Calculated properties

When Al₇GeC₄O₄ [Cm, No. 8] (close pair) is calculated with rMS-RPBEl (remark: doubtful: it includes the strain energy of another functional's geometry), the interaction energy of the pair (negative for attraction) is -0.822 eV. We ran SevenNet-l3i5 (machine-learned potential) on the Sc₅BiTe₄ (010) surface [Immm, No. 71] (11.7 Å film) and found that its surface energy is 0.2 J/m2.